Calculated properties

## Mg3GaAlO6 in R3m, +1.5% uniaxial strain along [0001]
PBE+rVV10L results
calculated Eg^dir: 3.107 eV

## Ga2Sb2S3Te3, sheet
SCAN results
remark: doubtful
IP: 5.1 eV